Relaxed structures from a DFT study of the reaction H(g) + SiH3* → SiH2* + H2(g) (abstraction by a radical) at a surface C atom on otherwise H-covered diamond(111)

They can include metastable forms and reference structures, such as a clean host or a free molecule. Learned potentials proposed many of the starting structures, and made any amorphous part.

A slab (C96H34Si), relaxed in r2SCAN+rVV10 with the first 48 atoms held:
131
Lattice="10.0618 0 0 -5.0309 8.7138 0 0 0 20" pbc="T T F"
H 1.258 0.726 6
H 3.773 0.726 6
H 6.289 0.726 6
H 8.804 0.726 6
H 0 2.905 6
H 2.515 2.905 6
H 5.031 2.905 6
H 7.546 2.905 6
H -1.258 5.083 6
H 1.258 5.083 6
H 3.773 5.083 6
H 6.289 5.083 6
H -2.515 7.261 6
H 0 7.261 6
H 2.515 7.261 6
H 5.031 7.261 6
C 1.258 0.726 7.08
C 3.773 0.726 7.08
C 6.289 0.726 7.08
C 8.804 0.726 7.08
C 0 2.905 7.08
C 2.515 2.905 7.08
C 5.031 2.905 7.08
C 7.546 2.905 7.08
C -1.258 5.083 7.08
C 1.258 5.083 7.08
C 3.773 5.083 7.08
C 6.289 5.083 7.08
C -2.515 7.261 7.08
C 0 7.261 7.08
C 2.515 7.261 7.08
C 5.031 7.261 7.08
C 0 0 7.593
C 2.515 0 7.593
C 5.031 0 7.593
C 7.546 0 7.593
C -1.258 2.179 7.593
C 1.258 2.179 7.593
C 3.773 2.179 7.593
C 6.289 2.179 7.593
C -2.515 4.357 7.593
C 0 4.357 7.593
C 2.515 4.357 7.593
C 5.031 4.357 7.593
C -3.773 6.535 7.593
C -1.258 6.535 7.593
C 1.258 6.535 7.593
C 3.773 6.535 7.593
C 0 0 9.132
C 2.515 0.001 9.136
C 5.031 0 9.132
C 7.546 0 9.133
C -1.258 2.178 9.133
C 1.259 2.179 9.139
C 3.772 2.179 9.139
C 6.289 2.178 9.132
C -2.516 4.357 9.13
C 0.001 4.356 9.136
C 2.515 4.356 9.139
C 5.03 4.356 9.136
C -3.773 6.535 9.13
C -1.258 6.535 9.13
C 1.258 6.535 9.133
C 3.773 6.535 9.132
C 0 1.452 9.647
C 5.031 1.452 9.646
C 7.546 1.452 9.645
C -1.259 3.631 9.643
C 6.29 3.631 9.643
C -2.516 5.809 9.643
C -0.001 5.81 9.643
C 2.515 5.809 9.646
C 5.032 5.81 9.642
C -3.773 7.987 9.643
C -1.258 7.986 9.642
C 1.258 7.988 9.645
C 3.773 7.988 9.645
C 2.515 1.457 9.656
C 1.262 3.628 9.657
C 3.769 3.629 9.657
C 2.516 1.449 11.216
C -0.002 1.451 11.192
C 5.033 1.451 11.192
C 7.546 1.453 11.192
C -1.261 3.632 11.185
C 1.255 3.632 11.216
C 3.775 3.632 11.216
C 6.292 3.632 11.186
C -2.515 5.809 11.189
C -0.002 5.811 11.186
C 2.515 5.812 11.192
C 5.034 5.812 11.185
C -3.774 7.984 11.186
C -1.257 7.984 11.184
C 1.258 7.988 11.192
C 3.773 7.988 11.192
C 1.254 0.716 11.68
C 3.778 0.715 11.678
C 6.289 0.726 11.68
C 8.804 0.726 11.68
C -0.012 2.906 11.678
C 5.041 2.906 11.68
C 7.546 2.906 11.675
C -1.259 5.083 11.674
C 1.251 5.092 11.68
C 3.78 5.093 11.679
C 6.289 5.084 11.675
C -2.515 7.26 11.674
C -0.001 7.261 11.675
C 2.515 7.263 11.68
C 5.032 7.261 11.676
C 2.515 2.905 11.755
H 1.235 0.685 12.779
H 3.796 0.682 12.777
H 6.288 0.726 12.784
H 8.805 0.726 12.784
H -0.05 2.906 12.777
H 5.077 2.905 12.779
H 7.547 2.911 12.78
H -1.257 5.081 12.779
H 1.234 5.124 12.779
H 3.799 5.126 12.777
H 6.287 5.083 12.779
H -2.515 7.263 12.779
H -0.005 7.259 12.779
H 2.515 7.262 12.784
H 5.035 7.258 12.78
Si 2.516 2.904 13.715
H 3.659 2.166 14.303
H 1.305 2.282 14.303
H 2.583 4.263 14.303

A slab (C96H33Si, net moment 1 μB), relaxed in r2SCAN+rVV10 with the first 48 atoms held:
130
Lattice="10.0618 0 0 -5.0309 8.7138 0 0 0 20" pbc="T T F"
H 1.258 0.726 6
H 3.773 0.726 6
H 6.289 0.726 6
H 8.804 0.726 6
H 0 2.905 6
H 2.515 2.905 6
H 5.031 2.905 6
H 7.546 2.905 6
H -1.258 5.083 6
H 1.258 5.083 6
H 3.773 5.083 6
H 6.289 5.083 6
H -2.515 7.261 6
H 0 7.261 6
H 2.515 7.261 6
H 5.031 7.261 6
C 1.258 0.726 7.08
C 3.773 0.726 7.08
C 6.289 0.726 7.08
C 8.804 0.726 7.08
C 0 2.905 7.08
C 2.515 2.905 7.08
C 5.031 2.905 7.08
C 7.546 2.905 7.08
C -1.258 5.083 7.08
C 1.258 5.083 7.08
C 3.773 5.083 7.08
C 6.289 5.083 7.08
C -2.515 7.261 7.08
C 0 7.261 7.08
C 2.515 7.261 7.08
C 5.031 7.261 7.08
C 0 0 7.593
C 2.515 0 7.593
C 5.031 0 7.593
C 7.546 0 7.593
C -1.258 2.179 7.593
C 1.258 2.179 7.593
C 3.773 2.179 7.593
C 6.289 2.179 7.593
C -2.515 4.357 7.593
C 0 4.357 7.593
C 2.515 4.357 7.593
C 5.031 4.357 7.593
C -3.773 6.535 7.593
C -1.258 6.535 7.593
C 1.258 6.535 7.593
C 3.773 6.535 7.593
C 0 0 9.132
C 2.515 0.001 9.136
C 5.031 0 9.133
C 7.546 0 9.133
C -1.258 2.178 9.132
C 1.258 2.179 9.137
C 3.772 2.179 9.138
C 6.289 2.178 9.132
C -2.515 4.357 9.131
C 0.001 4.357 9.135
C 2.516 4.356 9.137
C 5.03 4.356 9.136
C -3.773 6.535 9.131
C -1.258 6.536 9.132
C 1.258 6.536 9.133
C 3.773 6.535 9.133
C 0 1.452 9.646
C 5.031 1.452 9.646
C 7.546 1.452 9.645
C -1.258 3.631 9.644
C 6.29 3.631 9.643
C -2.515 5.809 9.644
C -0.001 5.81 9.643
C 2.516 5.809 9.645
C 5.031 5.809 9.644
C -3.773 7.986 9.643
C -1.258 7.988 9.645
C 1.258 7.988 9.645
C 3.773 7.988 9.645
C 2.515 1.457 9.655
C 1.261 3.629 9.652
C 3.77 3.629 9.654
C 2.514 1.45 11.214
C -0.001 1.451 11.191
C 5.033 1.452 11.191
C 7.547 1.452 11.192
C -1.259 3.632 11.188
C 1.256 3.633 11.207
C 3.776 3.631 11.213
C 6.293 3.632 11.184
C -2.515 5.809 11.191
C -0.002 5.812 11.188
C 2.515 5.811 11.191
C 5.033 5.811 11.189
C -3.774 7.984 11.185
C -1.257 7.986 11.191
C 1.258 7.988 11.192
C 3.773 7.988 11.192
C 1.253 0.716 11.678
C 3.776 0.721 11.683
C 6.289 0.726 11.68
C 8.804 0.726 11.68
C -0.007 2.906 11.679
C 2.515 2.906 11.743
C 5.043 2.905 11.677
C 7.547 2.906 11.676
C -1.258 5.083 11.677
C 1.252 5.091 11.674
C 3.777 5.089 11.68
C 6.29 5.083 11.677
C -2.516 7.261 11.677
C -0.001 7.262 11.678
C 2.515 7.262 11.68
C 5.032 7.261 11.677
H 1.237 0.688 12.776
H 3.789 0.706 12.787
H 6.289 0.727 12.784
H 8.804 0.726 12.784
H -0.031 2.908 12.782
H 5.078 2.901 12.774
H 7.545 2.909 12.78
H -1.256 5.082 12.781
H 1.249 5.101 12.78
H 3.784 5.113 12.785
H 6.288 5.079 12.781
H -2.519 7.263 12.781
H -0.002 7.259 12.782
H 2.515 7.261 12.784
H 5.036 7.262 12.781
Si 2.481 2.994 13.699
H 1.582 2.018 14.368
H 3.8 2.87 14.372

A slab (C96H34Si), relaxed in r2SCAN+rVV10 with the first 48 atoms held:
131
Lattice="10.0618 0 0 -5.0309 8.7138 0 0 0 22.5" pbc="T T F"
H 1.258 0.726 6
H 3.773 0.726 6
H 6.289 0.726 6
H 8.804 0.726 6
H 0 2.905 6
H 2.515 2.905 6
H 5.031 2.905 6
H 7.546 2.905 6
H -1.258 5.083 6
H 1.258 5.083 6
H 3.773 5.083 6
H 6.289 5.083 6
H -2.515 7.261 6
H 0 7.261 6
H 2.515 7.261 6
H 5.031 7.261 6
C 1.258 0.726 7.08
C 3.773 0.726 7.08
C 6.289 0.726 7.08
C 8.804 0.726 7.08
C 0 2.905 7.08
C 2.515 2.905 7.08
C 5.031 2.905 7.08
C 7.546 2.905 7.08
C -1.258 5.083 7.08
C 1.258 5.083 7.08
C 3.773 5.083 7.08
C 6.289 5.083 7.08
C -2.515 7.261 7.08
C 0 7.261 7.08
C 2.515 7.261 7.08
C 5.031 7.261 7.08
C 0 0 7.593
C 2.515 0 7.593
C 5.031 0 7.593
C 7.546 0 7.593
C -1.258 2.179 7.593
C 1.258 2.179 7.593
C 3.773 2.179 7.593
C 6.289 2.179 7.593
C -2.515 4.357 7.593
C 0 4.357 7.593
C 2.515 4.357 7.593
C 5.031 4.357 7.593
C -3.773 6.535 7.593
C -1.258 6.535 7.593
C 1.258 6.535 7.593
C 3.773 6.535 7.593
C 0 0 9.132
C 2.515 0.001 9.136
C 5.031 0 9.132
C 7.546 0 9.133
C -1.258 2.178 9.133
C 1.259 2.179 9.139
C 3.772 2.179 9.139
C 6.289 2.178 9.132
C -2.516 4.357 9.13
C 0.001 4.356 9.136
C 2.515 4.356 9.139
C 5.03 4.356 9.136
C -3.773 6.535 9.13
C -1.258 6.535 9.13
C 1.258 6.535 9.133
C 3.773 6.535 9.132
C 0 1.452 9.646
C 5.031 1.452 9.646
C 7.546 1.452 9.645
C -1.259 3.631 9.643
C 6.29 3.631 9.643
C -2.516 5.809 9.643
C -0.001 5.81 9.643
C 2.515 5.81 9.646
C 5.032 5.81 9.642
C -3.773 7.987 9.643
C -1.258 7.986 9.642
C 1.258 7.988 9.645
C 3.773 7.988 9.645
C 2.515 1.457 9.656
C 1.262 3.628 9.657
C 3.769 3.629 9.657
C 2.516 1.449 11.216
C -0.002 1.451 11.192
C 5.033 1.451 11.192
C 7.546 1.453 11.192
C -1.261 3.632 11.185
C 1.255 3.632 11.216
C 3.775 3.632 11.216
C 6.292 3.632 11.186
C -2.515 5.809 11.189
C -0.002 5.811 11.186
C 2.515 5.812 11.192
C 5.034 5.812 11.185
C -3.774 7.984 11.185
C -1.257 7.984 11.184
C 1.258 7.988 11.192
C 3.773 7.988 11.192
C 1.254 0.716 11.68
C 3.778 0.715 11.678
C 6.289 0.726 11.68
C 8.804 0.726 11.68
C -0.012 2.906 11.678
C 5.041 2.906 11.68
C 7.546 2.906 11.675
C -1.259 5.083 11.674
C 1.251 5.092 11.68
C 3.78 5.093 11.679
C 6.289 5.084 11.675
C -2.515 7.26 11.674
C -0.001 7.261 11.675
C 2.515 7.263 11.68
C 5.032 7.261 11.676
C 2.515 2.905 11.755
H 1.235 0.685 12.779
H 3.796 0.682 12.777
H 6.288 0.726 12.784
H 8.805 0.726 12.784
H -0.05 2.906 12.777
H 5.077 2.905 12.779
H 7.547 2.911 12.779
H -1.257 5.081 12.779
H 1.234 5.124 12.779
H 3.799 5.126 12.777
H 6.287 5.083 12.779
H -2.515 7.263 12.779
H -0.005 7.259 12.779
H 2.515 7.262 12.784
H 5.035 7.258 12.78
Si 2.516 2.904 13.715
H 3.659 2.166 14.303
H 1.305 2.282 14.302
H 2.583 4.263 14.303

A slab (C96H33Si, net moment 1 μB), relaxed in r2SCAN+rVV10 with the first 48 atoms held:
130
Lattice="10.0618 0 0 -5.0309 8.7138 0 0 0 22.5" pbc="T T F"
H 1.258 0.726 6
H 3.773 0.726 6
H 6.289 0.726 6
H 8.804 0.726 6
H 0 2.905 6
H 2.516 2.905 6
H 5.031 2.905 6
H 7.546 2.905 6
H -1.258 5.083 6
H 1.258 5.083 6
H 3.773 5.083 6
H 6.289 5.083 6
H -2.516 7.262 6
H 0 7.262 6
H 2.516 7.262 6
H 5.031 7.262 6
C 1.258 0.726 7.08
C 3.773 0.726 7.08
C 6.289 0.726 7.08
C 8.804 0.726 7.08
C 0 2.905 7.08
C 2.516 2.905 7.08
C 5.031 2.905 7.08
C 7.546 2.905 7.08
C -1.258 5.083 7.08
C 1.258 5.083 7.08
C 3.773 5.083 7.08
C 6.289 5.083 7.08
C -2.516 7.262 7.08
C 0 7.262 7.08
C 2.516 7.262 7.08
C 5.031 7.262 7.08
C 0 0 7.594
C 2.516 0 7.594
C 5.031 0 7.594
C 7.546 0 7.594
C -1.258 2.178 7.594
C 1.258 2.178 7.594
C 3.773 2.178 7.594
C 6.289 2.178 7.594
C -2.516 4.357 7.594
C 0 4.357 7.594
C 2.516 4.357 7.594
C 5.031 4.357 7.594
C -3.773 6.535 7.594
C -1.258 6.535 7.594
C 1.258 6.535 7.594
C 3.773 6.535 7.594
C 0 0 9.133
C 2.516 0.001 9.136
C 5.031 0 9.133
C 7.546 0 9.133
C -1.258 2.178 9.133
C 1.259 2.179 9.138
C 3.772 2.179 9.138
C 6.289 2.178 9.133
C -2.516 4.357 9.131
C 0.001 4.356 9.136
C 2.516 4.356 9.138
C 5.03 4.356 9.136
C -3.773 6.535 9.132
C -1.258 6.535 9.132
C 1.258 6.535 9.133
C 3.773 6.535 9.133
C 0 1.452 9.646
C 5.031 1.452 9.647
C 7.546 1.452 9.646
C -1.259 3.631 9.643
C 6.29 3.631 9.643
C -2.515 5.809 9.644
C -0.001 5.81 9.644
C 2.516 5.809 9.646
C 5.031 5.809 9.644
C -3.773 7.987 9.644
C -1.258 7.987 9.644
C 1.258 7.988 9.646
C 3.773 7.988 9.646
C 2.516 1.456 9.656
C 1.261 3.629 9.654
C 3.77 3.629 9.654
C 2.515 1.45 11.214
C -0.002 1.451 11.192
C 5.033 1.451 11.192
C 7.546 1.452 11.192
C -1.261 3.632 11.186
C 1.256 3.632 11.21
C 3.775 3.631 11.21
C 6.292 3.632 11.186
C -2.515 5.809 11.191
C -0.002 5.811 11.189
C 2.515 5.811 11.193
C 5.033 5.811 11.189
C -3.774 7.985 11.188
C -1.257 7.985 11.188
C 1.258 7.988 11.193
C 3.773 7.988 11.193
C 1.254 0.718 11.681
C 3.777 0.718 11.681
C 6.289 0.726 11.68
C 8.803 0.726 11.68
C -0.01 2.906 11.678
C 2.515 2.906 11.744
C 5.041 2.906 11.678
C 7.546 2.906 11.676
C -1.259 5.083 11.677
C 1.253 5.09 11.677
C 3.778 5.09 11.677
C 6.29 5.083 11.677
C -2.515 7.261 11.677
C -0.001 7.261 11.678
C 2.516 7.262 11.681
C 5.032 7.261 11.678
H 1.241 0.697 12.782
H 3.79 0.698 12.782
H 6.289 0.726 12.784
H 8.804 0.726 12.784
H -0.043 2.906 12.777
H 5.074 2.906 12.777
H 7.546 2.91 12.78
H -1.257 5.08 12.781
H 1.249 5.106 12.783
H 3.782 5.107 12.783
H 6.288 5.08 12.781
H -2.516 7.263 12.781
H -0.003 7.26 12.782
H 2.516 7.261 12.785
H 5.034 7.26 12.782
Si 2.513 2.993 13.7
H 1.337 2.37 14.362
H 3.711 2.413 14.363
